DFT (r2SCAN) predicts that the (101) face of NiAlNO (P4/nmm, #129) (film 15.6 angstroms in thickness) has an E_surf of 0.8 J/m2.
PET-OMat-S (machine-learned potential) gives Ta6V7 (R-3m) (remark: without LO-TO splitting) a highest-frequency Γ mode without LO–TO splitting of 332 1/cm.
DFT (r2SCAN) gives substitutional zinc on the niobium site (ZnNb) in WC-type NbN (doped with 25% zinc) an a-axis lattice constant of 2.961 angstrom, a c-axis lattice parameter of 2.818 angstrom, an average distance from the dopant site to its 6 nearest neighbors of 2.254 angstrom and a relative change in volume per atom of -1.255 %.
hybrid DFT (HSE06) predicts that substitutional platinum on the ruthenium site (PtRu) (next to 5 Ni, 3 Ru and 6 Si) in RuNiSi (P3m1, #156) (doped with 25% platinum) has an electronic DOS in a window of about ±0.4 eV centered on the Fermi energy of 0.336 states/eV per atom.
TM gives the (110) face of HfPd2Au (P4/mmm, #123) (film 9.7 angstroms in thickness) (remark: doubtful: it includes the strain energy of another functional's geometry) an E_surf of 1.7 J/m2.
vdW-DF-C09 gives CaPdCuZn (R3m, #160) (remark: doubtful: it includes the strain energy of another functional's geometry) a formation enthalpy of -0.4 eV/atom.
hybrid DFT (HSE06) predicts that a neutral In vacancy (site 2 of 5) in Ag3In5Sn (Cm) (27-atom cell, from the pure elements) (remark: doubtful: it includes the strain energy of another functional's geometry) has an energy of formation of 0.5 eV.
hybrid DFT (HSE06) gives NbRuSi (P-62m, #189) a computed E_g of 0.0 eV. Experimentally, NbRuSi (TiFeSi type, oI36, Ima2) has a band gap of 0 eV (a metal, no gap).
PET-MAD-S 1.6 (machine-learned potential) predicts that NaHS (R3m, #160) has a cell volume per atom of 17 Å³ per atom.
hybrid DFT (HSE06) predicts that the (101) face of BaLa2Zn3 (P4/mmm, #123) (film 14.3 angstroms in thickness) (remark: doubtful: it includes the strain energy of another functional's geometry) has an E_surf of 0.8 J/m2.
hybrid DFT (HSE06) predicts that a neutral vacant carbon site (VC) (site 1 of 9) in Ge5Si2C9 (Pm, #6) (pure-element reservoirs, 32-atom supercell) (remark: doubtful: it includes the strain energy of another functional's geometry) has an energy of formation of 0.2 eV.
HSE12s gives a (0001) film of Ti3Mo2 (about 9 Å thick ({111} on the underlying cubic axes)) an electronic DOS in a window of about ±0.2 eV centered on the Fermi energy of 0.988 states/eV per atom.
mBEEF gives Zr2Hf4SeS (Amm2, #38) a formation enthalpy of -0.7 eV/atom.
PET-OMat-S (machine-learned potential) predicts that V2RhC (P63/mmc, #194) has a lowest zone-centre optic mode frequency (negative when imaginary) of 69.67 1/cm.
mBJ gives α-Na2CO3 a computed E_g of 7.6 eV.
EAM (force field) predicts that Fe2CoNi (R3m, #160) (remark: doubtful: the cell is unstable against strain in DFT) has a C44 of 40.50 GPa, a ν_VRH of 0.354, a v_L (polycrystal) of 4.873 km s⁻¹, a S-wave velocity of the polycrystalline material of 2.316 km s⁻¹ and an elastic-constant Debye temperature T_D of 345.4 K.
GAM predicts that the (001) surface of K2TeSe3 (P21/c) (18.8 Å film) has an electron affinity of 3.3 eV.
DFT (LDA) predicts that the (010) face of RbHgF2Br (P21/m, #11) (film 7.3 angstroms in thickness) has a computed E_g of 2.5 eV.
DFT (PBEsol) gives Ba2Ta5Nb3O12 (Fmmm, #69) a formation enthalpy of -2.5 eV/atom.
EAM (force field) predicts that Ag5Al4 (I4/mmm, #139) has a K_0 of 104 GPa.
DFT (r2SCAN) gives PdTe (R3m, #160) an a-axis lattice constant of 11.20 angstrom and a c-axis lattice parameter of 3.770 angstrom.
DFT (r2SCAN) predicts that a neutral vacant germanium site (VGe) (4-fold site) in Ba2Cu4SnGe3 (P-4m2, #115) (30-atom supercell) has an electronic DOS in a window of about ±0.4 eV centered on the Fermi energy of 0.495 states/eV per atom.
SOGGA gives a neutral vacant germanium site (VGe) in Sc4GeC2Bi (P-6m2, #187) (pure-element reservoirs, 32-atom supercell) (remark: doubtful: it includes the strain energy of another functional's geometry) an energy of formation of 1.7 eV.
DFT (LDA) gives Ca substituting for Sc in wolframite-type ScNbO4 (P2/c) (1 in 4) (remark: doubtful: it includes the strain energy of another functional's geometry) a ΔE_sub of 3.9 eV.
WC gives Mg4RhCu (I422) an electronic DOS in a window of about ±0.2 eV centered on the Fermi energy of 0.236 states/eV per atom.
r2SCAN+SOC predicts that HfTa3WC5 (I4mm) has a computed E_g of 0.0 eV.
DFT (r2SCAN) gives substitutional carbon on the nitrogen site (CN) (site 1 of 2) in Y5ZrN6 (C2/m, #12) (1 in every 18 substituted) an a-axis lattice constant of 5.933 angstrom, a lattice parameter b of 10.27 angstrom, a c-axis lattice parameter of 5.931 angstrom, an average distance from the dopant site to its 6 nearest neighbors of 2.422 angstrom and a relative change in volume per atom of 0.793 %.
r2SCAN+rVV10 predicts that ScRh2Sn (P4/mmm, #123) has a cell volume per atom of 16 Å³ per atom.
DFT (PBEsol) predicts that the (001) face of YMnGe (P4/nmm, #129) (film 14.3 angstroms in thickness) has a vacuum work function of 3.0 eV.
DFT (PBEsol) gives the (010) face of MgCd3SSe3 (Cm, #8) (film 6.4 angstroms in thickness) a computed smallest direct gap of 2.044 eV.
DFT (PBEsol) predicts that the (010) face of SrCaHgAs2 (Cmc21, #36) (film 17.0 angstroms in thickness) has an E_surf of 0.8 J/m2.
DFT (PBEsol) gives the (11-20) face of Cd4SnS4Se (R3m, #160) (film 3.9 angstroms in thickness) an E_surf of 0.3 J/m2.